DFT results

Crystal	Symmetry	Case	Theory	Remark	Result
hydrogen-terminated silicon (111) with one hydrogen atom on every surface atom	-	band of the antisymmetric Hf-N stretch of N bonded to two C and Hf (mixed with the rock of CH3 bonded to C; skeletal bend at N bonded to two C and Hf; one mode per cell) at the reacting site after the step Si-H* + Hf(NEtMe)4 → Si-Hf(NEtMe)3* + HNEtMe, A_cell = 1.2 nm²	DFT (PBEsol)	not checked against measurements; the product may have lower forms; rough, from few k-points	infrared intensity (per cell, summed over both in-plane directions) 21 km/mol
aqueous conversion of [Ba(C2H4NO2)(H2O)8]⁺ (distorted tricapped trigonal prismatic, singlet, ligand bound by 1 carboxyl O) to [Ba(C2H4NO2)(H2O)6]⁺ (dodecahedral, singlet, ligand bound by 2 carboxyl O)	-	balanced by liquid water; ligand, in any protonation state: glycinate	r2SCAN-D4/SMD//B3LYP-D4 with no outer waters	not checked against measurements	standard Gibbs energy change at 25 °C 7.1 kJ/mol
hafnium zirconate (HfZrO₄)	Pc	Hᵢ center, net spin moment: 0 μB for charge +1, 1 μB for charge 0	HISS	one charge is never the lowest (negative U); from an extrapolated curve; such barriers missed their lab check, and real ones can be far lower	classical capture barrier from the configuration-coordinate curves (electron capture at charge +1) 0.07 eV; Marcus capture barrier (electron capture at charge +1) 0.09 eV
alpha-quartz silicon(IV) oxide	P3₂21	B(Si)–Sn(Si), charge 0, spin 1/2, about C1 symmetry, nucleus: B with 4 O at 1.40 to 1.50 Å, part of the defect, 1.5 Å from the atom with the most spin	r2SCAN on HSE06 geometries	-	quadrupole coupling eQVzz/h of ¹¹B 1.20 MHz; net spin on the atom (in its Voronoi cell) -0.016 electrons